Crystal	Space group	System	Method	Remark	Result	observed
Ni3 Sc2 Y1	-	slab model of the (110) surface, about 9 Å thick, with Hf for the outermost Sc	DFT-PBEsol	-	mean distance to the nearest neighbour 2.545 Å; height between the outermost atoms 7.346 Å; distance from a replaced site to the nearest atom of the rest of the film 2.463 Å	-
Ge1 S5 Sc5	No. 12	(100) surface, 11.0 Å film	HISS	-	calculated band gap 0.00 eV	-
Ca1 N1 O2 Ta1	No. 140	Mo(Ta) center, 1 in 8	DFT-PBEsol	doubtful: the cell isn't fully relaxed	net spin moment of the cell 0.492 μB; largest spin moment on one atom 0.281 μB	-
La1 N1 Ni2 Sb1	No. 63	(100) surface, 5.6 Å film	r²SCAN+rVV10	-	work function 4.15 eV	-
Hf2 S2 Se4 Zr1	No. 12	-	rVV10	doubtful	mean electron effective mass 0.52 electron masses	-
ordered GaP0.375As0.625	No. 8	v(P) (q = 0) center (site 1 of 3), 32-atom cell, from the pure elements	DFT-PBEsol	-	formation energy 2.98 eV	-
Pd2 Y3	No. 127	Y(i) (q = 0) center, 30-atom cell	HSE12s	doubtful: a label or description may not fit the structure that was computed	density of states within about 0.4 eV of the Fermi level 0.776 states/eV per atom	-
Sc3Ru2Ni	P4/mmm	neutral H interstitial, 24-atom cell, from the pure elements	DFT-HSE06	doubtful: it includes the strain energy of another functional's geometry	formation energy -0.79 eV	-
LaInAl	P-6m2	(11-20) surface, 4.8 Å film	DFT-PBEsol	-	density of states within about 0.2 eV of the Fermi level 1.264 states/eV per atom	-
O2 S1 Si1 Sr1	No. 123	-	SevenNet-l3i5 (machine-learned potential)	-	volume 13.5 Å³ per atom	-
ZnSnAsSb	Cc	(010) surface, 4.3 Å film	DFT-r2SCAN	-	surface energy 0.48 J/m²	-
W2S3Te	-	Se substituting for S (site 2 of 3) in a sheet, 4.17% Se	DFT-r2SCAN	doubtful	ionization potential 5.97 eV	-
Be3 S3 Te1 Zn1	No. 160	-	DFT-PBEsol	-	density 3.800 g/cm³; mean distance to the nearest neighbour 2.193 Å; lattice constant a 7.321 Å; lattice constant c 8.932 Å; mean distance from Te to its 4 nearest neighbours 2.389 Å; mean distance from S to its 4 nearest neighbours 2.196 Å	-
CaY2Al9	R-3m	Hf substituting for Ca, 1 in 4	DFT-r2SCAN	-	density of states within about 0.4 eV of the Fermi level 0.440 states/eV per atom	-
Co2 Cu5	No. 139	(101) surface, 10.0 Å film	MACE-MPA-0 (machine-learned potential)	-	surface energy 1.76 J/m²	-
Sn2Si3Ge	P21	-	MACE-MPA-0 (machine-learned potential)	-	volume 22.9 Å³ per atom	-
Al3 B2 Ga1 P6	No. 5	C(P) center (next to 2 Al and 2 B), 1 in 18	DFT-r2SCAN	-	lattice constant a 5.040 Å; lattice constant b 15.94 Å; lattice constant c 5.046 Å; mean distance from the doped site to its 4 nearest neighbours 1.848 Å; change in volume per atom -2.752 %	-
Cd1 S1	No. 136	(101) surface, 10.7 Å film	DFT (LDA)	-	calculated smallest direct gap 1.480 eV	bulk Cd1 S1 (P63mc): band gap 2.4 eV (bulk)
Y2RhGa6	P-3	neutral Rh-on-Ga antisite, 27-atom cell, from the pure elements	DFT-r2SCAN	-	formation energy -0.68 eV	-
Ag4 Al1 Mg3	No. 166	Al(Ag) (q = 0) center (next to 6 Ag, 1 Al and 7 Mg), 32-atom cell	DFT-HSE06	-	density of states within about 0.4 eV of the Fermi level 0.212 states/eV per atom	-
Au1 Ga4 Pd3 Sr2	No. 115	Cd(Ga) center (site 1 of 3), 1 in 16	DFT-PBEsol	-	density of states within about 0.4 eV of the Fermi level 0.497 states/eV per atom	-
ZnMoF6	R-3	(11-20) surface, 5.2 Å film	DFT-r2SCAN	-	surface energy 0.52 J/m²	-
Ag4 Al1 Zn5	No. 123	(110) surface, 5.9 Å film	HISS	doubtful: it includes the strain energy of another functional's geometry	surface energy 0.97 J/m²	-
MgMnF4	C2/c	-	DFT-PBEsol	-	bulk modulus 84 GPa	-
Cl4 Mo1 O1	No. 79	vanadium substituting for Mo, 1 in 4	MGGAC	-	net spin moment of the cell 0.995 μB; largest spin moment on one atom 0.404 μB	-
Al1 Ga2 In1 Sb4	No. 111	v(Al) (q = 0) center, 32-atom cell, from the pure elements	DFT-HSE06	doubtful: it includes the strain energy of another functional's geometry	formation energy 3.13 eV	-
Cu1 Rh5	No. 12	(110) surface, 6.8 Å film	DFT-r2SCAN	-	calculated band gap 0.00 eV	-
Co2 Ni1 Ru1	No. 123	Au(Ru) center, 12.5% Au	DFT-PBEsol	-	density of states within about 0.4 eV of the Fermi level 1.436 states/eV per atom; spin polarisation near the Fermi level -5.36 %; net spin moment of the cell 26.61 μB; largest spin moment on one atom 1.301 μB	-
MgTiTa	P4/nmm	Sc substituting for Ta, 1 in 8	DFT-PBEsol	-	substitution energy 0.59 eV	-
Co2 Pd1 Pt1 Si2	No. 115	-	DFT-r2SCAN	-	volume 13.6 Å³ per atom	-
Cd4Se3Te	Amm2	neutral Se interstitial, 32-atom cell, from the pure elements	DFT-PBEsol	-	formation energy 1.17 eV	-
Bi2 Ca3 H1 Na1	No. 71	(100) surface, 4.6 Å film	DFT-r2SCAN	-	surface energy 0.66 J/m²	-